Ag4SiGeTe6 in #8 / SevenNet-0 (machine-learned potential) / aggregate shear-wave velocity VS 1.152 km s⁻¹ / Debye temperature from elastic wave velocities 122.6 K
intermetallic Ag6ZnGa5 in #12 / DFT-HSE06 / theoretical Eg 0.00 eV
Ti8C5O3 in R-3m, neutral Ti vacancy (next to 4 C and 2 O), 32-atom cell / r2SCAN-L / D(E) averaged from about 0.4 eV below to about 0.4 eV above EF 0.330 states/eV per atom
La4Sb3Bi in I4/mmm / DFT-r2SCAN / D(E) averaged from about 0.4 eV below to about 0.4 eV above EF 0.122 states/eV per atom
HfTi3C2N2 in #12 / DFT-HSE06 / theoretical Eg 0.00 eV
ordered Mg0.5Zn0.5O in #21, Al(Zn) defect (site 2 of 2), 1 out of 12 / r2SCAN+D3(BJ)-ATM / substitutional energy -2.44 eV
intermetallic LaPdGa4 in #63 / PET-OMat-S (machine-learned potential) (remark: without LO-TO splitting) / highest-frequency Γ mode without LO–TO splitting 226 cm⁻¹
HgGe2S2 in #166, (11-20) facet, film thickness 3.6 Å / SCAN+rVV10 / electron affinity (EA) 4.76 eV